Computed values

| formula | space group | functional | remark | net spin moment [μB/atom] |
|---|---|---|---|---|
| Cs3K9B24O40Br4 | Cm | r2SCAN meta-GGA | - | 0.00 |
| LiTaSiO5 | Pnma | r2SCAN meta-GGA | - | 0.00 |
| Ti4In2N | I41/amd | r2SCAN meta-GGA | - | 0.00 |
| TaW17MoS35 | Cm | optB86b-vdW | the magnetic order is undecided | 0.02 |
| SrCu2Ge2 | I4/mmm | r2SCAN meta-GGA | - | 0.00 |
| AgBi | Pmma | optB86b-vdW | - | 0.00 |
| CsRb3Lu4O8 | R-3m | r2SCAN meta-GGA | - | 0.00 |
| PaCoSn | F-43m | r2SCANh | - | 0.00 |
| BaAgTeF | P4/nmm | r2SCAN+rVV10 | - | 0.00 |
| CoGaSn | R-3m | r2SCAN meta-GGA | - | 0.00 |
| CsNi6In4Sb4 | P6/mmm | r2SCAN+rVV10 | - | 0.00 |
| NiInRh2O6 | R3 | r2SCAN meta-GGA | - | 0.10 |
| Ta2CAs2 | P-3m1 | r2SCAN meta-GGA | - | 0.00 |
| SrNb2O6 | P-31m | r2SCAN meta-GGA | - | 0.00 |
| CsCe6O12 | P-3m1 | r2SCAN meta-GGA | the magnetic order is undecided | 0.05 |
| Ti3ZnC | Pm-3m | r2SCAN meta-GGA | - | 0.00 |
| CsY18N18 | P4/mmm | r2SCAN+rVV10 | - | 0.00 |
| Co5Au2Al6 | R-3m | r2SCAN meta-GGA | - | 0.00 |
| SiSe2 | I-42d | HSE06 hybrid DFT | - | 0.00 |
| Zr15Ag2Hg2Sn | P42/m | r2SCAN+rVV10 | - | 0.00 |
| Ce4Sn3 | I-43d | r2SCAN+rVV10 | the magnetic order is undecided | 0.00 |
| CaMo2O7 | P21 | HSE06 hybrid DFT | - | 0.00 |
| Sc4TaC4 | R-3m | r2SCAN meta-GGA | - | 0.00 |
| CdBe3Te4 | Pmn21 | r2SCAN+rVV10 | - | 0.00 |
| Li2Ge2O5 | Ccc2 | r2SCAN+rVV10 | - | 0.00 |
| Cs2Zr5N6 | P-3 | r2SCAN+rVV10 | - | 0.00 |
| ScGa2Al3 | P4/mmm | r2SCAN meta-GGA | - | 0.00 |
| Zn6SbIO12 | R-3 | r2SCAN+rVV10 | - | 0.00 |
| LaIrO5 | P-1 | r2SCAN meta-GGA | the magnetic order is undecided | 0.00 |
| Ni3Ga2Si4 | Immm | r2SCAN meta-GGA | - | 0.00 |
| Cs4PtSn9 | P4/nmm | r2SCAN+rVV10 | - | 0.00 |
| Pd5Ge2 | C2/c | r2SCAN meta-GGA | - | 0.00 |